gas-phase reaction Al(CH3CH(CH2)CH3)2Cp → Al(CH3CH(CH2)CH3)2 + Cp by ωB97M(2)//PBE0-D3(BJ) (remark: not checked against measurements) => Δ_rH(298 K) 348.5 kJ/mol
gas-phase reaction Hf(NEt2)(OMe)3 → Hf(NHEt)(OMe)3 + C2H4 by PBE0-D3(BJ) (remark: not checked against measurements) => ΔH_rxn at 298 K 90.0 kJ/mol, molar reaction entropy Δ_rS_m at 298 K and 1 bar 162 J/(mol K)
gas-phase reaction MoO2Cl → MoO2 + Cl by CCSD(T)//PBE0-D3(BJ) (remark: a large T1 diagnostic) => Δ_rH(298 K) 440.6 kJ/mol
gas-phase reaction CoI2 → Co + I2 by ωB97M-V//PBE0-D3(BJ) (remark: not checked against measurements; spin-orbit coupling is treated only roughly) => Δ_rH(298 K) 370.8 kJ/mol
the gas-phase reaction CH3CH(CH3)CHC(CH3)CH3 → CH3C(CH3)CC(CH3)CH3 + H2 by RPBE//PBE0-D3(BJ) (remark: not checked against measurements) => Δ_rH(298 K) 120.9 kJ/mol
the gas-phase reaction Rh(acac)3 → Rh(acac)2 + acac, acac: acetylacetonate by r2SCAN+rVV10//PBE0-D3(BJ) (remark: not checked against measurements) => Δ_rH(298 K) 311.7 kJ/mol
gas-phase silylation reaction AlF₃ + SiHCl₃ → Al(SiCl₃)F₂ + HF by CCSD(T)//ωB97X-D3(BJ) (remark: not checked against measurements) => Δ_rH(298 K) 176.7 kJ/mol
the gas-phase reaction WOBr → WO + Br by r2SCAN-D4//PBE0-D3(BJ) (remark: not checked against measurements; spin-orbit coupling is treated only roughly; a ground state's spin is unsure) => Δ_rH(298 K) 423.7 kJ/mol